First-principles data

[a collision-limit estimate on PBE0-D3(BJ)] the gas-phase reaction WCl2 → WCl + Cl (remark: not checked against measurements; a ground state's spin is unsure): upper-bound log10 k(p→∞) at 200 °C, with k in s⁻¹ = -32.3, upper-bound log10 k(p→∞) at 300 °C, with k in s⁻¹ = -23.9, upper-bound log10 k(p→∞) at 400 °C, with k in s⁻¹ = -18.0
[HSE06 ΔSCF on r²SCAN+rVV10 geometries] hydroxylated monoclinic HfO2(-111), with 2.3 terminal OH and 2.3 bridging OH per nm², Hf atom (in C6H17HfN2; bonded to H and 2 N, and to 2 O of the surface) of the adsorbed product of the step O-Hf(NEtMe)3* → O-HfH(NEtMe)2* + MeN=CHMe (earlier: Hf(NEtMe)4 binds at O-H and loses NEtMe as HNEtMe), coverage 0.76 per nm² (remark: not checked against measurements; the product may have lower forms; less sure for a transition metal in a compound): Hf 4f7/2 BE shift (ref. Hf bound to 4 N in gaseous TEMAH) = 0.41 eV
[r²SCAN+rVV10] Ti(OiPr)4 adsorbed on 4H-SiC(0001), with one H on each top Si atom, intact molecule, surface coverage 0.64 nm^-2: total Bader charge summed over the adsorbate atoms, net of nuclear charge = -0.03 e, VL shift upon adsorption = -0.42 eV
[r²SCAN] amorphous 1:3:6 indium-gallium-zinc oxide, O atom (bonded to 3 Ga at 1.91 Å), quenched structure 3, no defects (remark: such values missed their lab check; a learned potential made the glass): ¹⁷O NMR quadrupolar coupling parameter C_Q = 5.56 MHz, electric field gradient asymmetry parameter = 0.82
[r²SCAN+rVV10] free-standing (111) slab of polar orthorhombic (Pca21) Hf0.5Zr0.5O2 with 5 cation layers, polar axis c, Hf and Zr in alternate planes, with 1 × (O²⁻ added on the positive face and O²⁻ taken off on the negative face) per 45 Å² cell (remark: not checked against measurements; it may have no barrier to the lower form; only metastable): mean bond distance from O to its 2 nearest-neighbor cations at the surface the polarization points toward = 1.99 angstrom, average q_Bader of O bound to 2 cations (P+ face) = -1.23 e, mean bond distance from O to its 3 nearest-neighbor cations at the surface the polarization points toward = 2.14 angstrom, average q_Bader of O bound to 3 cations (P+ face) = -1.33 e
[LAK on r²SCAN geometries] amorphous 4:2:3 indium-gallium-zinc oxide, O atom (bonded to 2 In and 1 Zn; 3.15 Å from the defect) at an O vacancy holding two H (charge 0; as two H on metals; the missing O was bonded to 4 In; nearest metals In at 2.1 Å, In at 2.2 Å, In at 2.6 Å, In at 2.6 Å and In at 3.3 Å) (remark: such values missed their lab check; a learned potential made the glass): ¹⁷O NMR quadrupolar coupling parameter C_Q = 4.38 MHz
[rev-vdW-DF2] the reaction SiHI* → SiI* + H* on Si/Ti-terminated C54-TiSi2(131) (axes a < b < c): Si-H bond length in the transition state (breaking bond) = 2.06 angstrom, magnitude of the imaginary vibrational wavenumber at the saddle point, slab kept rigid = 648 cm^-1, net atomic Bader charges summed over the adsorbate in the transition state = -0.77 e, zero-point energy correction to the forward activation energy = -0.06 eV
[ωB97M-V//ωB97X-D3(BJ)] the gas-phase dissociation BCl2(OH)⁻ → BCl(OH)⁻ (as loosely held pieces) + Cl (remark: not checked against measurements; the ion is at best metastable): energy change on dissociation at 0 K = 2.79 eV
[HSE06 on r²SCAN geometries] low-density amorphous structure of InGaZnO4 at 5.53 grams per cubic centimetre, In atom (neighbours O at 2.09, 2.12, 2.12, 2.21 and 2.51 Å; nearest metal Ga at 3.13 Å; 2.74 Å from the defect) at interstitial H (charge +1; as a hydroxyl; nearest metals Zn at 2.5 Å, In at 2.6 Å, In at 2.6 Å, In at 2.7 Å and Ga at 2.9 Å) (remark: such values missed their lab check, which had only other elements; a learned potential made the glass; the sign means little, as η is near 1): C_Q(¹¹⁵In) = -258 MHz, electric field gradient asymmetry parameter = 0.95
[ωB97M-V/C-PCM//B3LYP-D4] silicon nitride wet-etch step in which water, aided by H3PO4, cleaves the Si-N bond of the model cluster Si(NH2)F2-N(SiH3)2 in aqueous solution, 3 added explicit waters, c(etchant) = 1 mol/L, along the associative path (remark: this method missed its lab check; probably overstates the barrier, as another protonated group would leave first; ωB97M-V's Si-N barriers are far below those from measured etch rates): largest free energy barrier at 25 °C measured from the reactants or any preceding on- or off-pathway minimum = 75.8 kJ/mol, log10 of the Eyring rate constant per bond (s⁻¹) at 25 °C and 1 M etchant = -0.5
[transition-state theory on optB88-vdW//r²SCAN+rVV10] clean Ru(0001), reaction Hf(NMe2)4 → C8H23HfN4* + H* (by C-H scission; Hf(NMe2)4 = tetrakis(dimethylamido)hafnium) at a full inhibitor layer of butanoic acid (bound by nPrCOOH → C4H7O2* + ½ H2; 6.3 per nm²), less one molecule per cell,, 1.57 nm² slab cell, gas phase at 10 Pa (remark: not checked against measurements; with estimated vibrations): Arrhenius activation energy referenced to the adsorbed state at 250 °C = 2.17 eV, log10 of the rate constant from the adsorbed state in s⁻¹ at 250 °C = -12.3, log10 of the reaction probability per surface collision at 250 °C = -25.0
[RPBE//rev-vdW-DF2] surface reaction NH2N_ads → NHN_ads + H_ads on single-crystal W(110) (remark: not checked against measurements): reaction energy E_rxn, non-interacting separate adsorbates = -0.56 eV
[r²SCAN+rVV10] N2 adsorbed on AlN(0001), with NH2 on three in four of the top Al atoms and NH3 on the rest, coverage 1.00 per nm², intact (remark: the slab has an unscreened polarization field): minimum nonbonded N(ads)···H(surf) distance = 2.89 angstrom, largest adsorption-induced change in N-N bond length = 0.001 angstrom
[r²SCAN ΔSCF on r²SCAN+rVV10 geometries] clean Cu(111), surface Cu atom (bonded to 9 Cu, and to As of the adsorbate; 0.1 Å above the adsorbate-free surface's top heavy atom) beside intact adsorbed AsH3, at a coverage of 1.14/nm² (remark: its lab check passed, but had no case like this): Cu 2p3/2 core-level binding energy relative to E_F (calibrated against one experimental peak) = 932.98 eV, binding energy offset of the copper 2p3/2 photoemission peak from the substrate's own peak = 0.18 eV, initial-state term of ΔE_B(Cu 2p3/2) relative to the substrate line = 0.26 eV, core-hole screening contribution to the Cu 2p3/2 BE shift relative to the substrate signal = -0.08 eV
[r²SCAN] a-In-Ga-O (cation ratio In:Ga = 1:2), Ga atom (bonded to 6 O at 1.86 to 2.24 Å), quenched structure 1, no defects (remark: such values missed their lab check; a learned potential made the glass): gallium-71 quadrupolar coupling C_Q = -26.7 MHz, electric field gradient asymmetry parameter = 0.55
[r²SCAN+rVV10] a free-standing (001) film of 6 cation layers cut from polar orthorhombic (Pca21) ZrO2, polar axis c, with 1 H2O taken up on each face per 27 Å² cell, faces named by its polarization as cut (remark: not checked against measurements; the film left that phase as it relaxed, and what it became depends on the search): cation interlayer distance d_1,2, counted from the positive polar face = 2.602 angstrom, cation interlayer distance d_2,3, counted from the positive polar face = 2.650 angstrom, cation interlayer distance d_3,4, counted from the positive polar face = 2.646 angstrom, cation interlayer distance d_4,5, counted from the positive polar face = 2.645 angstrom, cation interlayer distance d_5,6, counted from the positive polar face = 2.614 angstrom
[r²SCAN] delta-Al3Ni2, r2SCAN-optimized geometry: ballistic-limit conductance per cross-sectional area, current crossing the (0001) plane = 0.416 ×10¹⁵ S/m², ballistic-limit conductance per cross-sectional area, current crossing the (10-10) plane = 0.568 ×10¹⁵ S/m², ballistic-limit conductance per cross-sectional area, current crossing the (11-20) plane = 0.563 ×10¹⁵ S/m², ballistic-limit conductance per cross-sectional area, current crossing the (10-11) plane = 0.536 ×10¹⁵ S/m²
[LAK on r²SCAN geometries] amorphous 5:1:6 indium-gallium-zinc oxide, O atom (bonded to 1 In, 1 Ga and 1 Zn; to 2 In, 1 Ga and 1 Zn without the defect; 2.62 Å from the defect) at an O vacancy holding two H (charge 0; as two H on metals; the missing O was bonded to 2 In and 1 Ga; nearest metals Ga at 1.8 Å, In at 2.1 Å, Zn at 3.0 Å, In at 3.2 Å and Zn at 3.4 Å) (remark: such values missed their lab check; a learned potential made the glass; includes a lasting rearrangement of the glass): ¹⁷O NMR quadrupolar coupling parameter C_Q = 5.72 MHz
[r²SCAN+rVV10] Rh 4-atom cluster on α-cristobalite SiO2(101) with 4.9 F per square nanometre, most stable flat-lying geometry (remark: the flat form isn't level): shortest Rh-Rh bond length in the cluster = 2.43 angstrom, min. distance to a surface fluorine atom = 2.28 angstrom, sum of the Bader charges of the cluster atoms = 0.41 e, sum of the Hirshfeld spin moments of the cluster atoms = 5.8 Bohr magnetons, adhesion energy from a single-point free-cluster reference at the supported geometry (positive if bound) = 1.26 eV
[unimolecular rate theory on r²SCAN-D4//PBE0-D3(BJ)] gaseous Rh(C2H4)2(acac), 10 Pa in 100 Pa of N2, acac: acetylacetonate (remark: the same calculation in ωB97M-V missed its lab check on main-group rates): decadic logarithm of the maximum total rate coefficient for single-step unimolecular decomposition in s⁻¹ at 100 °C = -7.2, decadic logarithm of the maximum total rate coefficient for single-step unimolecular decomposition in s⁻¹ at 200 °C = -1.6, decadic logarithm of the maximum total rate coefficient for single-step unimolecular decomposition in s⁻¹ at 300 °C = 2.0, decadic logarithm of the maximum total rate coefficient for single-step unimolecular decomposition in s⁻¹ at 400 °C = 4.5, lower bound on the temperature at which the total one-step unimolecular decomposition rate reaches 0.01 s⁻¹ = 190 °C
[r²SCAN+rVV10] clean Mo(110), reaction Ru(EtCp)2 → C14H17Ru* + H* (by C-H scission; Ru(EtCp)2 = bis(ethylcyclopentadienyl)ruthenium) at a full inhibitor layer of bis(dimethylamino)dimethylsilane (bound by SiMe2(NMe2)2 → SiC6H17N2* + ½ H2; 2.0 per nm²), in-plane cell area 1.54 nm² (remark: an unconfirmed saddle; the inhibitors move aside, over an unknown barrier): d(C–H) of the reacting pair at the TS = 1.40 angstrom, d(H–Mo) of the reacting pair at the TS = 1.84 angstrom, d(C–Mo) of the reacting pair at the TS = 2.50 angstrom
[PBEsol (partly with r²SCAN force constants) + T-matrix and Boltzmann transport] BN (boron nitride) (F-43m, No. 216), lithium at an interstitial site, [defect] = 1×10²⁰ cm⁻³, q = +1, ignoring scattering from mobile carriers (remark: the same calculation in r2SCAN missed its lab check on dopants that give free carriers; the defect's scattering is probably a little low): phonon thermal conductivity at 200 K = 1350 W/m-K, phonon thermal conductivity at 400 K = 472 W/m-K, phonon thermal conductivity at 600 K = 337 W/m-K
[RPBE//r²SCAN+rVV10] Si(110) with H termination away from the reaction site, reaction F* + H* → HF(g) (recombinative desorption) at two bonded surface atoms (Ge-F and Ge-H), in-plane supercell area 1.25 nm² (remark: not checked against measurements): E_rxn to fully separated products = 1.30 eV, reaction energy with products still adsorbed = 1.31 eV, energy required to desorb the gaseous product = -0.02 eV
[HSE06 (relaxed in HSE06)] interstitial O in non-crystalline In-Ga oxide of metal ratio In:Ga = 3:1, site where the 0 charge state forms a peroxide anion, one O coordinated to three In at 2.13, 2.32 and 2.38 Å, the other to two In at 2.14 and 2.15 Å (remark: a learned potential made the glass; not checked against measurements, and a related check on crystals missed; one site in one model; includes a lasting rearrangement of the glass): (0/−) defect level below the bottom of the conduction band = 0.67 eV, (−/2−) defect level below the bottom of the conduction band = 1.12 eV, (0/2−) defect level above the top of the valence band = 1.44 eV, (0/−) defect level above the top of the valence band = 1.66 eV, (−/2−) defect level above the top of the valence band = 1.22 eV
[rev-vdW-DF2] surface reaction Al(C2H5)3* + TiI4* → Al(C2H5)3I* + TiI3* on the Al-terminated γ-TiAl(110) surface (remark: this method missed its lab check; an adsorbed state has a lower form, perhaps behind a barrier; a lower minimum lies just before the saddle; only an estimate, as no saddle converged; the top lies below the separated reactants or products): activation barrier with respect to the separately adsorbed reactants = -0.68 eV
[ωB97M-V/C-PCM//B3LYP-D4] aq. HO2⁻ oxidation of SiH2(OH)-GeH3 (Si-Ge bond, cluster model for SiGe), reactants plus 3 explicit H2O, etchant conc. 1 M, multistep oxidative route (remark: this method missed its lab check; the change with temperature is unreliable; ωB97M-V's barriers for Ge and SiGe are far above those from measured etch rates): log10 of the Eyring rate constant per bond (s⁻¹) at 80 °C and 1 M etchant = 8.1
[harmonic transition-state theory on rev-vdW-DF2] the reaction CH3CNCH3* → CH3CNCH2* + H* on Al-terminated θ-CuAl2(001) (remark: this method missed its lab check on barriers): log10 of the forward rate constant in s⁻¹ at 200 °C = 4.4, log10 of the forward rate constant in s⁻¹ at 300 °C = 5.8, log10 of the forward rate constant in s⁻¹ at 400 °C = 6.8, log₁₀(k_−1/s⁻¹), reverse step, per site with θ = 1 for each reacting adsorbate, T = 300 °C = 7.8
[CCSD(T)//ωB97X-D3(BJ)] electron-impact polar dissociation of RuBr gas to Br⁻ + Ru⁺ (remark: not checked against measurements; an atom's spin-orbit lowering may be too small): E_th (thermochemical, 0 K) = 7.13 eV
[HSE06-D3//r²SCAN+rVV10] SiCl4/α-Al2O3(1-102), hydroxylated (terminal OH: 4.1 nm⁻², bridging OH: 4.1 nm⁻²), intact molecule, surface coverage 0.82 nm^-2 (remark: not checked against measurements; at best metastable, as a reacted form is lower in r2SCAN+rVV10): adsorption energy (negative if bound) = -1.35 eV
[r²SCAN molecular dynamics] initially bare Si(100), with buckled dimers (p(2×2)), then modified (added F: 8.5 per nm²), recoil ejection of SiF2 from the surface, kick along the outward normal to the group SiF2 as a whole, which has 2 Si-Si bonds to the surface and whose Si lies 1.49 Å below the highest atom, 1.18 nm² cell at 0 K, one trajectory after a recoil of 5.12 eV (remark: may be off, as the trajectory didn't conserve energy well): ΔE_pot(t = 14.58 fs) = 0.83 eV, ΔE_pot(t = 29.42 fs) = 1.98 eV, ΔE_pot(t = 50.17 fs) = 3.35 eV, ΔE_pot(t = 262.66 fs) = 4.01 eV, ΔE_pot(t = 377.07 fs) = 4.05 eV, ΔE_pot(t = 465.34 fs) = 3.99 eV
[r²SCAN] Ni-Al compound Ni5Al3 (Cmmm, No. 65), aluminum self-interstitial, cell chosen so that a < b (remark: not checked against measurements; its lowest form is Al on Ni's site plus Ni interstitial): effective E_f of the defect in stoichiometric material at 300 °C = 4.07 eV, association energy (Al on Ni's site and Ni interstitial, positive = bound) = 0.15 eV
[B2GP-PLYP-D3(BJ)//ωB97X-D3(BJ)] the gas-phase ion-pair formation e⁻ + InMe2(StBu) → InMe2⁺ + StBu⁻ + e⁻ (remark: not checked against measurements): E_th (thermochemical, 0 K) = 7.04 eV